Simulation summary

1. (101) surface of α-cristobalite SiO$_{2}$ with 4.9 Q³ silanols/nm², band of the Si-O stretch of OH bonded to Si (mixed with the bend of OH bonded to Si; motion of the slab's own bonds; 6 modes per cell) at the reacting site before the step O-H* + SiMe2(NMe2)2 → O-SiMe(NMe2)2* + CH4, 1.6 nm² cell: r²SCAN+rVV10 avg. bond length (stretching bonds) 1.630 Å, Cartesian IFC between the bonded atoms in the bond direction 26.3 eV/Å², fraction of the band's vibrational character from the assigned motion 55 %